| Compound | System | Theory | Remark | Energy of the transition state relative to the gas-phase reactant [eV] |
|---|---|---|---|---|
| reaction Ru(C2H5)Cp(CO)2* → Ru(C2H4)Cp(CO)2* + H* on CO-precovered Ru(101̄5) (8.9 nm⁻²) | simulation cell of 1.69 nm² in the surface plane | r²SCAN+rVV10//rev-vdW-DF2 | the same calculation in rev-vdW-DF2 missed its lab check on clean surfaces' barriers; any barrier to entering the layer is left out | -1.98 |
| the reaction CH3CH(CH3)OH* → CH3CH(CH3)O* + H* on Mo(110) precovered with 1.7 PhEt per nm² | 1.75 nm² cell, PhEt: ethylbenzene | optB88-vdW//rev-vdW-DF2 | the same calculation in rev-vdW-DF2 missed its lab check on clean surfaces' barriers; the search may have missed a lower arrangement of the layer; any barrier to entering the layer is left out | -0.65 |